Computed values

HISS predicts that substitutional C at the Si site near the interface between SiO2 and the polar faces of 4H-SiC (1.4 Å into the 4H-SiC from interface 2, the C face, (000-1), of 4H-SiC against SiO2) (remark: one site in one model; shallow levels aren't counted; includes a wider rearrangement of the stack) has a stable charge state at the VBM of 4H-SiC of 2 e and an equilibrium charge state at EF = EC in 4H-SiC of 0.00 e.